formula & symmetry & case & theory & remark & result \\
\hline
Σ27 (552)[1-10] symmetric tilt grain boundary in CsCl-type NiAl & - & - & r2SCAN & - & smallest distance between two Al atoms 2.51 Å; d$_{min}$(Al-Ni) 2.30 Å; smallest distance between two Ni atoms 2.37 Å \\
Al substituting for Sc at the Σ11 (113)[1-10] symmetric tilt grain boundary in L12 Al3Sc & - & 1.81 solute atoms per nm² & r2SCAN & - & smallest distance between two Al atoms 2.73 Å; d$_{min}$(Al-Sc) 2.80 Å; Bader charge of the Al solute -0.08 e; segregation-induced normal expansion of the grain boundary, relative to the undecorated boundary -0.10 Å \\
Al10 V1 & Fd-3m & - & rev-vdW-DF2 & - & d$_{min}$(Al-Al) 2.652 Å; shortest Al-V interatomic distance 2.561 Å \\
the Σ3 (441)/(225)[1-10] asymmetric tilt grain boundary in CsCl-type RuAl & - & - & r2SCAN & - & smallest distance between two Al atoms 2.49 Å; d$_{min}$(Al-Ru) 2.42 Å; smallest distance between two Ru atoms 2.30 Å \\
Ni3Al4 & Ia-3d & - & rev-vdW-DF2 & - & d$_{min}$(Al-Al) 2.646 Å; shortest Al-Ni interatomic distance 2.442 Å; d$_{min}$(Ni-Ni) 2.779 Å \\
asymmetric Σ3 [1-10] tilt grain boundary with (771)/(113) boundary planes in fcc Al & - & - & r2SCAN & - & smallest distance between two Al atoms 2.73 Å \\
the (201)[010] symmetric tilt grain boundary in θ-CuAl2 & - & - & r2SCAN & may include another fault beside the boundary & smallest distance between two Al atoms 2.65 Å; d$_{min}$(Al-Cu) 2.47 Å; smallest distance between two Cu atoms 2.40 Å \\
D022 Al$_3$Ti & - & - & rev-vdW-DF2 & - & d$_{min}$(Al-Al) 2.710 Å; shortest Al-Ti interatomic distance 2.710 Å \\
Σ21 (4-21)[11-2] symmetric tilt grain boundary in CsCl-type RhAl & - & - & r2SCAN & - & smallest distance between two Al atoms 2.61 Å; d$_{min}$(Al-Rh) 2.36 Å; smallest distance between two Rh atoms 2.47 Å \\